With r²SCAN, we obtain for the C–F complex (C_{O}–F_{i}) in α-quartz SiO2 (charge +1, C1 symmetry, local vibrational mode: the 2nd highest of 2, an asymmetric Si-C-Si stretch, in a phonon gap) (remark: its lab check passed, but had no case like this) a harmonic vibrational frequency of 958 1/cm and a vibrational frequency in the harmonic approximation with the defect's C labelled as ¹³C rather than ¹²C of 929 1/cm.
Calculations on the band of the Si-As stretch of AsH2 bonded to Si (mixed with the motion of the slab's own bonds; one mode per cell) at the reacting site after the step AsH3(g) → AsH2* + H* (at the two atoms of one dimer (bare Si and bare Ge)) on bare Si(001)-2×1 (slab model with a cell area of 2.4 nm²) with r²SCAN+rVV10 (remark: the product may have lower forms; less sure, as it couples to atoms that were held) yield a harmonic frequency of 405 1/cm.